Within r²SCANh, NaLiCaBr<sub>4</sub> in No. 8 (remark: doubtful: it includes the strain energy of another functional's geometry) is found to have an energy of mixing from Li2CaBr4 and Na2CaBr4 in the C2/m structure of 12.70 meV/atom.